When La2MgPd3Zn4 (space group P-4m2) is calculated with r²SCAN, the states at the Fermi level per eV per atom of its element (La 5d) is 0.97, the states at the Fermi level per eV per atom of its element (La 4f) is 0.11, the states at the Fermi level per eV per atom of its element (Pd 4d) is 0.14 and the states at the Fermi level per eV per atom of its element (Zn 3d) is 0.007.
When Na2NiIO6 (space group C2/m) is calculated with r²SCAN, the states at the Fermi level per eV per atom of its element (Ni 3d) is 1.30, the states at the Fermi level per eV per atom of its element (I 5p) is 0.003 and the states at the Fermi level per eV per atom of its element (O 2p) is 0.58.
When zincblende BP (space group F-43m) is calculated with r²SCAN, the electrons per atom (filled shells, B 2p) is 2.7, the band centre from the valence band top (filled shells, B 2p) is -5.23 eV, the electrons per atom (filled shells, P 3p) is 3.1 and the band centre from the valence band top (filled shells, P 3p) is -5.03 eV.
We ran HSE on SrCo2V2O8 (space group I41cd) and found that its theoretical least direct gap is 3.73 eV.